At the DFT (r2SCAN) level, Y4Co4Ga (space group C2/m) shows a shear modulus of elasticity of 28 GPa and a Young modulus of 76 GPa.
According to DFT (r2SCAN), Gd2CoGa4Ge2 (space group I4/mmm) has a shear modulus of elasticity of 59 GPa and a Young modulus of 145 GPa.
At the DFT (r2SCAN) level, Cs<sub>2</sub>K<sub>2</sub>Cd<sub>3</sub>O<sub>5</sub> (space group P-1, no. 2) shows a shear modulus of elasticity of 16 GPa and a Young modulus of 43 GPa.
At the DFT (r2SCAN) level, In<sub>4</sub>Sn<sub>3</sub>O<sub>12</sub> (space group P-1, no. 2) shows a shear modulus of elasticity of 69 GPa and a Young modulus of 185 GPa.
At the DFT (r2SCAN) level, CdNi4O8 (space group R-3m) shows a shear modulus of elasticity of 55 GPa and a Young modulus of 143 GPa.
At the r²SCAN+rVV10 level, Bi<sub>24</sub>CuSb<sub>7</sub>Te<sub>48</sub> (space group Cm, no. 8) shows a shear modulus of elasticity of 7 GPa and a Young modulus of 19 GPa.
At the DFT (r2SCAN) level, AcCu<sub>3</sub> (space group P6<sub>3</sub>/mmc, no. 194) shows a shear modulus of elasticity of 21 GPa and a Young modulus of 56 GPa.
According to DFT-PBEsol, ordered Hg<sub>0.5</sub>Cd<sub>0.5</sub>Te (space group P-4m2, no. 115) has a shear modulus of elasticity of 14 GPa and a Young modulus of 38 GPa.
According to DFT (r2SCAN), YRhSn (space group P-62m, no. 189) has a shear modulus of elasticity of 45 GPa and a Young modulus of 119 GPa.
According to DFT (r2SCAN), Y<sub>12</sub>Re<sub>5</sub>C<sub>15</sub> (space group P-62m, no. 189) has a shear modulus of elasticity of 76 GPa and a Young modulus of 193 GPa.
According to r²SCAN+rVV10, SrZr(PO<sub>4</sub>)<sub>2</sub> (space group P-1, no. 2) has a shear modulus of elasticity of 49 GPa and a Young modulus of 121 GPa.
At the r²SCAN+rVV10 level, Ba<sub>2</sub>HfO<sub>4</sub> (space group I4/mmm, no. 139) shows a shear modulus of elasticity of 63 GPa and a Young modulus of 162 GPa.
According to r²SCAN+rVV10, Rb2MnF8 (space group Pnma) has a shear modulus of elasticity of 11 GPa and a Young modulus of 29 GPa.
According to DFT (r2SCAN), NdSbSe (space group Pnma) has a shear modulus of elasticity of 42 GPa and a Young modulus of 104 GPa.
According to DFT (r2SCAN), NaAcS<sub>2</sub> (space group R-3m, no. 166) has a shear modulus of elasticity of 22 GPa and a Young modulus of 55 GPa.
At the DFT (r2SCAN) level, Y<sub>2</sub>Zn<sub>5</sub>Al<sub>3</sub> (space group Ibam, no. 72) shows a shear modulus of elasticity of 48 GPa and a Young modulus of 122 GPa.